Relaxed structures from a DFT study of these cases:
- an As vacancy with added H near the interface of Al2O3 on cation-terminated In0.5Ga0.5As(001)
- an As vacancy near the interface of Al2O3 on cation-terminated In0.5Ga0.5As(001)

They can include metastable forms and reference structures, such as a clean host or a free molecule. Learned potentials proposed many of the starting structures, and made any amorphous part.

A periodic cell (Al58As47Ga28H3In28O98, charge -2), relaxed in r2SCAN:
262
Lattice="11.849 0 0 0 11.7451 0 0.4268 0.5867 31.418" pbc="T T T"
In 6.526 5.639 0.027
In 0.473 0.127 0.065
Ga 9.102 3.148 0.103
O 7.871 10.593 0.131
Ga 2.672 3.336 0.263
In 11.44 6.605 0.275
In 6.139 0.074 0.465
Ga 2.91 9.188 0.849
Ga 8.978 9.28 0.856
As 4.382 4.769 1.53
As 7.648 1.835 1.659
As 10.251 4.729 1.669
As 1.672 1.694 1.835
As 1.545 7.497 1.831
As 7.524 7.489 1.754
As 10.545 10.799 1.884
As 4.415 10.652 2.007
In 5.922 3.292 3.101
Ga 9.019 0.388 3.238
In 0.043 3.244 3.153
Ga 3.095 6.115 3.21
Ga 8.876 6.102 3.263
In 5.992 8.992 3.307
In 0.076 9.141 3.337
Ga 2.999 0.372 3.412
As 7.624 10.58 4.637
As 4.452 1.827 4.732
As 10.295 1.865 4.73
As 1.674 4.681 4.65
As 7.51 4.665 4.71
As 4.322 7.624 4.747
As 10.284 7.604 4.689
As 1.673 10.579 4.81
In 6.024 0.28 6.175
In 11.877 0.344 6.203
Ga 3.026 3.258 6.18
Ga 8.909 3.262 6.216
In 5.957 6.166 6.209
In 11.925 6.168 6.164
Ga 8.943 9.114 6.159
Ga 3.01 9.111 6.265
As 1.654 1.81 7.641
As 10.301 4.722 7.644
As 7.559 7.676 7.631
As 10.283 10.586 7.637
As 7.568 1.779 7.674
As 4.356 4.708 7.67
As 1.623 7.647 7.684
As 4.396 10.594 7.663
Ga 3.008 0.331 9.122
Ga 8.945 0.315 9.144
Ga 2.984 6.161 9.149
Ga 8.929 6.205 9.108
In 5.964 3.254 9.167
In 11.898 3.258 9.153
In 5.961 9.111 9.162
In 11.869 9.143 9.16
As 4.355 1.782 10.61
As 10.312 1.779 10.611
As 1.628 4.724 10.631
As 7.56 4.768 10.589
As 4.347 7.621 10.592
As 10.299 7.622 10.595
As 7.563 10.599 10.588
As 1.595 10.673 10.584
Ga 2.918 9.11 11.978
Ga 8.914 9.097 12.038
In 5.998 0.351 12.089
Ga 2.971 3.217 12.117
Ga 8.977 3.325 12.051
In 5.93 6.175 12.142
In 11.925 0.407 12.203
In 11.87 6.166 12.157
As 4.309 10.565 13.379
As 7.623 1.864 13.495
As 1.609 7.718 13.538
As 7.567 7.662 13.541
As 10.272 10.554 13.485
As 10.346 4.646 13.637
As 4.304 4.691 13.582
As 1.552 1.98 13.725
Ga 2.954 12.019 14.823
Ga 8.989 0.346 14.926
In 5.944 9.223 14.904
In 5.973 3.247 15.014
Ga 8.998 6.188 15.028
Ga 2.832 6.13 15.058
In 11.684 8.989 15.061
In 12.03 3.692 15.616
As 4.523 1.458 16.315
As 4.514 7.554 16.275
As 1.598 10.531 16.273
As 7.446 10.81 16.295
As 10.407 1.631 16.496
As 7.674 4.564 16.524
As 10.339 7.435 16.699
Ga 8.724 9.101 17.427
In 1.93 5.377 17.537
Ga 2.903 8.851 17.509
Ga 3.333 3.121 17.583
In 6.403 6.476 17.732
Ga 8.891 2.797 18.009
In 0.336 12.054 17.974
O 1.6 7.535 18.09
In 6.101 0.397 18.242
O 7.317 8.21 18.383
O 1.864 1.746 18.777
O 7.85 1.475 18.944
O 4.603 3.202 19.003
O 3.228 9.803 18.985
H 2.671 1.191 19.072
H 9.592 3.686 19.073
O 8.772 10.149 19.106
O 3.537 5.886 19.443
O 4.13 0.689 19.61
O 0.931 4.506 19.615
Al 0.889 8.094 19.564
Al 7.258 9.339 19.747
Al 4.788 4.74 19.788
O 6.201 5.81 19.782
O 11.345 9.132 19.768
O 5.887 10.453 19.764
O 11.71 11.59 19.972
Al 1.284 2.862 20.082
Al 10.204 10.559 20.092
Al 4.108 10.724 20.111
Al 4.458 2.166 20.625
O 11.838 6.944 20.614
Al 8.065 1.406 20.743
O 11.571 2.421 20.782
O 2.233 8.177 20.794
Al 3.198 6.743 20.896
O 6.321 2.091 20.955
O 9.646 0.481 21.1
O 2.723 2.87 21.113
Al 0.557 5.397 21.066
O 7.23 8.231 21.195
Al 6.286 6.698 21.331
O 4.881 3.983 21.407
Al 10.95 8.325 21.407
O 8.615 3.045 21.498
O 9.6 9.589 21.489
Al 11.502 0.747 21.568
O 3.227 10.523 21.75
Al 10.364 3.208 21.877
Al 6.782 3.636 21.915
O 2.214 5.582 21.881
O 4.617 6.913 21.931
O 7.439 11.869 21.96
O 11.037 4.848 22.098
O 4.376 1.066 22.208
O 7.018 5.414 22.337
Al 2.163 9.159 22.284
O 1.312 0.875 22.362
Al 3.152 4.056 22.422
O 9.86 7.354 22.473
Al 8.477 8.564 22.522
O 0.357 9.041 22.498
Al 6.062 1.024 22.623
Al 9.059 11.445 22.795
Al 2.91 11.981 22.837
O 10.929 11.437 23.035
O 11.081 2.337 23.246
O 6.585 2.665 23.375
Al 10.374 5.943 23.37
O 2.875 8.064 23.535
O 1.675 3.723 23.587
O 4.211 4.758 23.678
Al 3.837 6.555 23.745
O 8.583 9.947 23.715
Al 1.104 2.03 23.753
O 7.601 7.671 23.849
Al 11.882 10.224 23.803
O 8.914 1.141 23.948
Al 7.42 5.947 23.994
O 1.859 10.348 24.011
O 9.056 5.133 24.2
O 2.846 1.259 24.345
O 11.785 6.319 24.389
O 6.251 12.176 24.398
Al 7.411 1.747 24.599
Al 1.228 5.076 24.698
O 5.25 6.8 24.754
Al 10.381 1.67 24.874
Al 2.437 8.961 25.002
Al 8.192 8.919 25.12
O 12.152 1.435 25.214
Al 5.099 4.723 25.225
O 6.875 4.816 25.231
O 2.659 5.93 25.225
O 11.066 9.545 25.212
O 6.38 9.535 25.412
O 9.489 7.564 25.562
Al 8.601 4.127 25.7
Al 11.427 7.746 25.654
O 10.289 3.341 25.781
Al 3.741 1.482 25.86
O 4.668 3.063 25.945
Al 5.413 8.149 25.891
Al 6.124 11.218 25.874
O 7.877 2.516 26.064
O 1.28 8.299 26.137
O 3.744 8.778 26.156
O 9.799 0.492 26.278
O 1.073 4.298 26.294
O 4.622 11.831 26.546
O 8.625 9.701 26.701
Al 10.328 10.496 26.676
Al 0.788 1.046 26.826
O 4.57 5.379 26.905
Al 2.654 5.117 26.992
O 11.18 6.57 27.032
O 12.141 11.17 27.047
O 2.439 1.505 27.109
Al 11.466 3.661 27.084
Al 9.414 6.652 27.059
O 6.608 7.473 27.077
O 8.776 5.036 27.244
O 6.992 12.051 27.224
Al 8.508 1.273 27.365
Al 2.623 8.118 27.538
Al 4.891 3.678 27.711
O 11.595 2.065 27.862
O 1.952 6.472 27.952
Al 7.659 8.838 28.034
Al 5.632 6.339 28.119
O 3.137 3.828 28.193
O 10.85 9.457 28.207
Al 12.147 6.218 28.435
O 4.195 7.595 28.355
O 6.09 9.711 28.444
Al 5.444 12.132 28.353
O 4.946 2.115 28.465
O 8.852 2.67 28.529
O 6.311 4.618 28.453
O 8.893 7.46 28.473
Al 0.388 10.426 28.612
Al 3.11 1.977 28.747
Al 8.052 4.221 28.712
O 11.787 4.504 28.674
O 1.987 9.536 28.656
O 9.259 12.059 28.835
O 3.738 11.918 29.139
Al 10.586 1.424 29.222
Al 5.204 8.572 29.418
Al 10.018 8.482 29.46
O 8.463 9.507 29.515
O 6.177 7.109 29.745
O 11.467 7.194 29.67
Al 3.043 10.485 29.743
O 11.777 11.782 29.71
Al 8.086 11.164 29.788
O 6.532 12.039 29.834
O 1.746 2.148 29.906
Al 0.662 3.55 30.02
O 8.343 4.757 30.425
O 10.915 2.691 30.563
O 4.186 9.384 30.572
H 4.129 3.271 30.7
O 1.505 4.675 31.061
O 10.464 8.81 31.183
O 2.142 10.789 31.222

A periodic cell (Al58As47Ga28H3In28O98, charge -2), relaxed in r2SCAN:
262
Lattice="11.849 0 0 0 11.7451 0 0.4268 0.5867 31.418" pbc="T T T"
In 6.532 5.64 0.028
In 0.479 0.126 0.074
Ga 9.107 3.148 0.107
O 7.872 10.597 0.147
Ga 2.68 3.329 0.267
In 11.442 6.607 0.281
In 6.136 0.077 0.471
Ga 2.914 9.183 0.857
Ga 8.979 9.282 0.863
As 4.389 4.767 1.525
As 7.652 1.833 1.658
As 10.255 4.726 1.668
As 1.68 1.687 1.838
As 1.55 7.49 1.832
As 7.528 7.483 1.752
As 10.551 10.796 1.885
As 4.418 10.648 2.01
In 0.043 3.235 3.141
In 5.924 3.287 3.092
Ga 9.021 0.383 3.23
Ga 3.102 6.107 3.2
Ga 8.879 6.093 3.255
In 5.994 8.982 3.297
In 0.08 9.133 3.329
Ga 3.002 0.363 3.41
As 1.679 4.668 4.629
As 7.629 10.566 4.62
As 4.456 1.819 4.72
As 10.298 1.855 4.72
As 7.514 4.653 4.699
As 4.327 7.613 4.738
As 10.29 7.592 4.675
As 1.678 10.567 4.802
In 6.029 0.264 6.149
In 0.083 6.15 6.138
Ga 8.947 9.099 6.136
In 11.878 0.33 6.187
Ga 3.023 3.247 6.156
Ga 8.909 3.247 6.2
In 5.963 6.154 6.193
Ga 3.015 9.099 6.249
As 1.654 1.801 7.618
As 7.57 1.757 7.65
As 4.354 4.695 7.64
As 10.31 4.705 7.617
As 7.569 7.661 7.609
As 4.403 10.583 7.64
As 10.285 10.565 7.613
As 1.629 7.625 7.657
Ga 3.014 0.325 9.085
Ga 8.942 0.286 9.112
In 5.947 3.225 9.123
In 11.89 3.236 9.132
Ga 2.993 6.148 9.12
Ga 8.944 6.186 9.075
In 5.968 9.096 9.131
In 11.866 9.108 9.123
As 7.555 4.738 10.52
As 1.603 10.646 10.516
As 10.302 1.746 10.578
As 4.357 1.761 10.589
As 1.635 4.704 10.593
As 4.364 7.601 10.559
As 10.308 7.593 10.575
As 7.569 10.574 10.564
Ga 2.941 9.117 11.914
Ga 8.916 3.271 11.986
Ga 8.918 9.067 12.01
In 6.005 0.327 12.063
In 11.919 0.341 12.133
Ga 2.976 3.218 12.083
In 5.966 6.149 12.087
In 11.902 6.144 12.13
As 4.322 10.539 13.348
As 7.588 1.849 13.493
As 10.268 4.638 13.517
As 4.341 4.69 13.526
As 7.578 7.633 13.518
As 1.62 7.757 13.468
As 10.265 10.527 13.453
As 1.574 1.883 13.632
Ga 2.996 11.983 14.827
Ga 8.951 0.297 14.892
Ga 2.966 6.271 14.92
In 5.954 9.198 14.876
In 5.909 3.206 15.042
Ga 9.003 6.162 15.016
In 11.696 8.989 15.036
In 11.732 3.324 15.305
As 4.541 7.583 16.316
As 1.606 10.518 16.253
As 7.445 10.761 16.293
As 4.493 1.422 16.359
As 10.369 1.431 16.543
As 7.69 4.511 16.483
In 1.736 4.831 16.668
As 10.398 7.393 16.66
Ga 8.784 9.067 17.398
Ga 2.927 8.908 17.554
Ga 3.102 2.889 17.71
In 6.461 6.431 17.697
Ga 8.913 2.744 17.987
In 0.553 12.074 18.061
O 1.806 7.527 18.224
In 6.118 0.344 18.276
O 7.415 8.129 18.358
O 1.743 1.915 18.709
O 7.853 1.467 18.95
H 2.851 6.476 18.85
O 4.443 3.278 19.008
H 9.634 3.647 19.021
O 3.202 9.961 18.976
O 8.806 10.115 19.068
O 3.507 6.094 19.538
Al 0.938 8.114 19.602
O 4.453 0.686 19.658
O 0.951 4.527 19.743
Al 7.318 9.263 19.718
O 5.914 10.299 19.746
Al 4.709 4.791 19.781
O 6.128 5.843 19.761
O 11.365 9.123 19.755
O 11.723 11.584 19.987
Al 1.262 2.879 20.1
Al 10.22 10.553 20.071
Al 4.181 10.748 20.13
Al 4.457 2.213 20.607
Al 8.076 1.451 20.746
O 11.911 6.987 20.694
O 11.553 2.409 20.832
O 2.269 8.293 20.856
O 6.346 2.213 20.959
O 9.638 0.475 21.095
Al 0.579 5.42 21.137
Al 3.186 6.866 21.101
O 2.71 2.858 21.157
O 7.285 8.189 21.183
Al 6.297 6.699 21.33
O 4.828 4.074 21.398
Al 10.976 8.351 21.425
O 8.649 3.077 21.515
O 9.607 9.593 21.471
Al 11.501 0.738 21.565
O 3.274 10.603 21.787
Al 10.392 3.235 21.919
Al 6.833 3.68 21.93
O 2.246 5.633 21.979
O 4.668 6.944 21.995
O 7.422 11.936 21.96
O 4.39 1.185 22.226
O 11.044 4.879 22.151
O 7.042 5.439 22.344
O 1.296 0.879 22.4
Al 3.164 4.058 22.445
Al 2.17 9.268 22.353
O 9.887 7.387 22.503
Al 8.497 8.575 22.523
O 0.356 9.107 22.508
Al 6.067 1.104 22.631
Al 9.047 11.483 22.795
Al 2.941 12.086 22.814
O 10.911 11.472 23.057
O 11.081 2.39 23.312
O 6.606 2.722 23.399
Al 10.376 5.973 23.407
O 2.888 8.078 23.549
O 1.678 3.74 23.616
O 4.223 4.754 23.723
O 8.58 9.973 23.704
Al 1.082 2.053 23.774
Al 3.835 6.551 23.822
Al 11.871 10.261 23.828
O 7.613 7.697 23.858
O 8.909 1.165 23.968
Al 7.408 5.977 24.02
O 1.847 10.338 24.045
O 9.053 5.165 24.231
O 6.24 0.477 24.408
O 2.851 1.28 24.362
O 11.793 6.345 24.421
Al 7.412 1.779 24.62
Al 1.23 5.094 24.717
O 5.274 6.817 24.78
Al 10.381 1.687 24.899
Al 2.435 8.96 25.027
Al 8.202 8.947 25.12
O 12.154 1.438 25.241
O 11.062 9.566 25.234
Al 5.12 4.691 25.251
O 6.884 4.829 25.254
O 2.659 5.955 25.252
O 6.386 9.559 25.419
O 9.494 7.586 25.58
Al 8.609 4.148 25.72
Al 11.428 7.765 25.678
O 10.291 3.358 25.816
Al 3.745 1.481 25.876
Al 5.423 8.172 25.905
Al 6.127 11.243 25.873
O 4.689 3.048 25.975
O 7.881 2.537 26.089
O 1.28 8.309 26.169
O 3.747 8.78 26.175
O 9.8 0.509 26.299
O 1.083 4.311 26.315
O 4.625 11.83 26.562
O 8.626 9.719 26.712
Al 10.328 10.512 26.696
Al 0.795 1.051 26.848
O 4.575 5.372 26.917
Al 2.661 5.121 27.015
O 11.179 6.58 27.049
O 2.447 1.508 27.128
Al 11.476 3.669 27.104
Al 9.414 6.666 27.072
O 6.612 7.49 27.093
O 12.143 11.179 27.069
O 6.994 12.065 27.232
O 8.773 5.052 27.266
Al 8.509 1.287 27.382
Al 2.626 8.12 27.557
Al 4.897 3.676 27.739
O 11.606 2.074 27.885
O 1.957 6.474 27.974
Al 7.662 8.852 28.043
Al 5.636 6.345 28.126
O 3.143 3.829 28.215
O 10.85 9.464 28.222
Al 12.149 6.224 28.447
O 4.199 7.594 28.37
Al 5.448 12.127 28.363
O 4.952 2.113 28.492
O 6.313 4.625 28.473
O 8.893 7.472 28.486
O 6.088 9.724 28.456
O 8.855 2.679 28.553
Al 0.391 10.427 28.628
Al 8.056 4.23 28.725
O 11.792 4.511 28.694
O 1.989 9.536 28.674
Al 3.117 1.974 28.766
O 9.263 12.066 28.85
Al 10.591 1.427 29.236
O 3.742 11.916 29.154
Al 5.21 8.576 29.427
Al 10.018 8.488 29.472
O 8.464 9.516 29.529
O 11.469 7.2 29.681
O 11.778 11.783 29.726
O 6.185 7.116 29.753
Al 3.046 10.484 29.756
Al 8.091 11.172 29.803
O 6.536 12.041 29.845
O 1.752 2.147 29.923
Al 0.668 3.551 30.032
O 8.348 4.764 30.438
O 10.921 2.693 30.578
O 4.19 9.384 30.583
H 4.139 3.258 30.712
O 1.513 4.672 31.076
O 10.466 8.813 31.195
O 2.144 10.785 31.234

A periodic cell (Al58As47Ga28H3In28O98, charge +4), relaxed in HSE06:
262
Lattice="11.849 0 0 0 11.7451 0 0.4268 0.5867 31.418" pbc="T T T"
In 6.533 5.638 0.021
In 0.505 0.096 0.063
Ga 9.103 3.135 0.093
O 7.894 10.585 0.141
Ga 2.68 3.313 0.229
In 11.436 6.608 0.282
In 6.158 0.045 0.467
Ga 2.938 9.156 0.836
Ga 8.992 9.269 0.854
As 4.407 4.741 1.505
As 7.659 1.81 1.652
As 10.272 4.71 1.657
As 7.543 7.463 1.747
As 1.699 1.671 1.818
As 1.559 7.471 1.821
As 10.575 10.783 1.875
As 4.441 10.622 2
In 5.941 3.268 3.047
In 0.064 3.219 3.088
Ga 9.04 0.375 3.195
Ga 3.124 6.088 3.156
Ga 8.901 6.072 3.225
In 6.013 8.96 3.26
In 0.106 9.121 3.29
Ga 3.028 0.351 3.37
As 1.697 4.645 4.601
As 10.313 7.587 4.649
As 7.648 10.547 4.593
As 4.481 1.81 4.695
As 10.327 1.851 4.694
As 7.526 4.632 4.673
As 4.348 7.6 4.715
As 1.696 10.558 4.773
In 6.056 0.256 6.073
In 11.898 0.32 6.109
Ga 3.047 3.233 6.098
Ga 8.93 3.239 6.139
In 0.111 6.141 6.053
In 5.99 6.148 6.119
Ga 8.971 9.089 6.078
Ga 3.044 9.097 6.183
As 7.595 1.736 7.613
As 1.671 1.779 7.582
As 4.392 4.689 7.598
As 10.331 4.718 7.57
As 1.651 7.616 7.604
As 7.586 7.649 7.577
As 4.437 10.585 7.6
As 10.31 10.568 7.577
Ga 3.049 0.319 8.999
Ga 8.961 0.27 9.041
In 5.983 3.213 9.022
In 11.899 3.228 9.01
Ga 3.036 6.161 9.012
Ga 8.968 6.187 8.994
In 6.003 9.105 9.043
In 11.888 9.095 9.012
As 4.396 1.767 10.537
As 10.327 1.761 10.526
As 1.638 4.724 10.495
As 7.59 4.718 10.477
As 4.404 7.601 10.511
As 10.318 7.622 10.532
As 1.64 10.604 10.455
As 7.584 10.566 10.545
Ga 3.002 9.117 11.826
Ga 8.931 3.245 11.906
Ga 3.006 3.277 11.887
Ga 8.939 9.073 11.949
In 6.034 0.341 11.979
In 11.945 0.311 11.96
In 6.033 6.169 11.964
In 11.928 6.17 11.968
As 4.37 10.523 13.301
As 1.602 7.752 13.439
As 10.288 10.577 13.396
As 1.718 1.835 13.47
As 7.575 1.888 13.472
As 4.399 4.66 13.457
As 10.321 4.691 13.465
As 7.615 7.602 13.522
Ga 3.323 6.498 14.555
Ga 3.071 11.974 14.746
Ga 8.945 0.333 14.793
In 11.618 2.898 14.778
In 5.929 9.126 14.81
In 11.819 9.181 14.939
In 5.95 3.265 15.036
Ga 8.857 5.983 14.952
As 7.421 10.777 16.169
As 4.61 1.377 16.292
As 1.559 10.776 16.256
As 4.467 7.582 16.408
As 10.186 7.639 16.411
As 10.279 1.574 16.552
As 7.604 4.584 16.577
Ga 2.854 9.094 17.37
Ga 8.636 9.226 17.457
In 6.41 6.494 17.843
In 0.318 0.52 18.076
Ga 8.857 2.901 18.066
Ga 3.436 2.004 18.206
O 1.551 8.047 18.231
In 6.313 12.074 18.191
O 7.31 8.26 18.399
In 11.492 7.294 18.547
O 1.645 2.051 18.678
O 7.898 1.522 18.958
H 9.658 3.799 19.045
O 4.445 3.276 19.058
O 2.93 10.068 19.067
O 8.751 10.221 19.102
O 4.163 0.824 19.57
H 1.9 5.065 19.602
O 3.258 5.834 19.624
Al 1.504 9.131 19.634
O 5.803 10.457 19.68
O 1.007 4.616 19.827
O 6.009 5.898 19.797
O 11.549 9.203 19.752
Al 7.234 9.364 19.809
Al 4.612 4.792 19.872
O 11.711 11.659 20.006
Al 1.253 2.873 20.195
Al 10.174 10.67 20.168
Al 4.08 10.888 20.173
O 11.643 6.872 20.557
Al 8.048 1.47 20.803
Al 4.491 2.267 20.756
O 11.504 2.525 20.806
O 6.332 2.178 20.949
O 2.275 8.292 20.953
O 9.621 0.492 21.117
Al 3.109 6.785 21.06
O 2.701 2.911 21.191
O 7.198 8.243 21.2
Al 0.471 5.474 21.331
Al 6.222 6.725 21.406
O 9.625 9.481 21.353
O 8.606 3.088 21.526
O 4.836 4.013 21.466
Al 11.027 8.34 21.455
Al 11.448 0.864 21.722
O 3.198 10.599 21.755
O 7.414 11.894 21.945
Al 10.319 3.274 21.99
Al 6.771 3.672 21.993
O 4.572 6.92 21.986
O 2.114 5.669 22.056
O 4.402 1.041 22.174
O 10.969 4.891 22.282
O 1.306 0.924 22.389
O 6.967 5.441 22.371
Al 3.088 4.096 22.54
O 9.932 7.407 22.541
Al 8.514 8.546 22.519
O 0.397 9.083 22.514
Al 2.212 9.235 22.487
Al 6.065 1.009 22.705
Al 9.019 11.504 22.875
Al 2.902 12.043 22.872
O 10.895 11.398 23.017
O 11.065 2.243 23.215
O 6.559 2.642 23.404
O 1.623 3.746 23.64
Al 10.282 6.05 23.584
O 2.926 8.1 23.641
O 8.608 9.948 23.659
Al 1.12 2.04 23.833
O 4.194 4.759 23.752
O 7.635 7.685 23.828
Al 3.836 6.562 23.912
Al 11.867 10.237 23.85
O 8.889 1.183 23.972
O 1.876 10.357 24.036
Al 7.256 6.002 24.091
O 8.949 5.165 24.255
O 2.858 1.295 24.358
O 11.8 6.362 24.448
O 6.262 12.153 24.423
Al 7.38 1.754 24.675
O 5.358 6.83 24.734
Al 1.211 5.116 24.778
Al 10.352 1.68 24.958
Al 8.222 8.926 25.111
Al 2.465 8.996 25.11
O 12.132 1.425 25.239
O 11.075 9.553 25.241
Al 5.081 4.585 25.287
O 6.824 4.752 25.257
O 2.659 5.959 25.271
O 6.417 9.529 25.401
O 9.53 7.535 25.529
Al 8.575 4.14 25.736
Al 11.458 7.778 25.73
O 10.297 3.369 25.769
Al 3.734 1.439 25.924
Al 5.456 8.159 25.935
Al 6.132 11.188 25.92
O 4.675 2.984 25.99
O 7.895 2.521 26.104
O 1.299 8.327 26.2
O 3.785 8.76 26.208
O 9.782 0.495 26.292
O 1.079 4.3 26.336
O 4.615 11.783 26.549
O 8.649 9.684 26.689
Al 10.328 10.506 26.728
Al 0.768 1.048 26.87
O 4.568 5.336 26.903
O 2.425 1.481 27.135
Al 11.451 3.675 27.118
Al 2.66 5.099 27.064
O 11.189 6.573 27.06
Al 9.424 6.65 27.063
O 6.642 7.441 27.076
O 12.131 11.171 27.065
O 6.988 12.06 27.231
O 8.774 5.04 27.266
Al 8.503 1.277 27.417
Al 2.647 8.095 27.603
Al 4.894 3.652 27.771
O 11.57 2.071 27.872
O 1.956 6.461 27.99
Al 7.68 8.824 28.042
Al 5.654 6.319 28.129
O 3.145 3.803 28.226
O 10.862 9.452 28.217
O 4.223 7.55 28.371
O 6.095 9.685 28.401
Al 5.451 12.11 28.387
O 4.945 2.085 28.492
O 6.306 4.607 28.472
Al 12.148 6.21 28.47
O 8.912 7.466 28.467
O 8.834 2.671 28.559
Al 0.404 10.412 28.626
Al 8.048 4.221 28.74
O 11.783 4.5 28.7
O 2.002 9.524 28.671
Al 3.112 1.947 28.78
O 9.273 12.053 28.843
O 3.745 11.899 29.147
Al 10.603 1.405 29.252
Al 5.232 8.556 29.411
Al 10.029 8.475 29.47
O 8.472 9.502 29.515
O 6.217 7.107 29.74
O 11.475 7.196 29.69
O 11.794 11.771 29.718
Al 3.061 10.466 29.752
Al 8.108 11.153 29.803
O 6.546 12.005 29.848
O 1.739 2.129 29.921
Al 0.658 3.534 30.04
O 8.333 4.755 30.45
O 10.91 2.682 30.576
O 4.21 9.366 30.563
H 4.154 3.245 30.685
O 1.509 4.65 31.075
O 10.467 8.795 31.194
O 2.167 10.766 31.231
